MgO (Fm-3m), Ga on Mg's site next to Li on Mg's site, charge -1, spin 1/2, about C2v symmetry, nucleus: Mg with 6 O at 2.07 to 2.14 Å, 4.09 Å from the atom with the most spin, mean of 2 alike by HSE06 (remark: this charge is never the stable one) -> quadrupole coupling eQVzz/h of ²⁵Mg -0.93 MHz, net spin on the atom (in its Voronoi cell) 0.009 electrons, net s spin on the atom (in its PAW sphere) 0.003 electrons, net p spin on the atom (in its PAW sphere) 0.001 electrons, net d spin on the atom (in its PAW sphere) 0.001 electrons